Calculated properties

| formula | case | theory | remark | result |
|---|---|---|---|---|
| gas-phase ion-pair formation e⁻ + GeMeI → GeMe⁺ + I⁻ + e⁻ | - | PBE0-D3(BJ)//ωB97X-D3(BJ) | not checked against measurements | thermodynamic energy threshold E_thr at 0 K 7.00 eV |
| gas-phase dissociative ionization e⁻ + AsMe3 → AsMe2⁺ + CH3 + 2 e⁻ | - | B2GP-PLYP-D3(BJ)//ωB97X-D3(BJ) | not checked against measurements | thermodynamic energy threshold E_thr at 0 K 10.50 eV |
| zincblende GaAs | pair made of N at the As position and the As vacancy, charge -1, atom: N with 4 Ga at 2.04 to 2.11 Å, part of the defect | r2SCAN ΔSCF | such values missed their lab check; one k-point can split like atoms by about 0.3 eV | N 1s core-level shift with respect to N_As in the 0 charge state -0.43 eV; initial-state component of the N 1s XPS chemical shift, referenced to nitrogen substituting for arsenic in the 0 charge state -0.40 eV; final-state relaxation contribution to the N 1s BE shift (reference: N on the As sublattice at charge 0) -0.03 eV |
| BHF adsorbed on Pt(111) | - | RPBE//rev-vdW-DF2 | the same calculation in rev-vdW-DF2 missed its lab check | E_f [BH₃(g)/HF(g)/H₂(g) reference] -2.07 eV |